Computed values

| Crystal | Method | Remark | Migration barrier of the pair of substitutional Mn and a vacancy on Rh sites (along [001]) [eV] | Migration barrier of the pair of substitutional Mn and a vacancy on Rh sites (along [1-30]) [eV] | Migration barrier of the Mn interstitial or interstitialcy (along [001]) [eV] | Migration barrier of the Mn interstitial or interstitialcy (along [1-30]) [eV] |
|---|---|---|---|---|---|---|
| manganese grain-boundary diffusion along the CSL Σ5 (310)[001] symmetric tilt boundary in face-centred cubic rhodium | DFT-r2SCAN | this method missed its lab check | 0.99 | 1.12 | 0.54 | 0.57 |